First-principles data

According to r²SCAN, MoSi₂ (C11b), (103)[010] symmetric tilt GB, B on Si site (one solute atom per 0.99 nm²) (remark: not checked against measurements) has a segregation energy from a substitutional site in bulk MoSi2 (negative if bound) (most stable site) of -0.43 eV.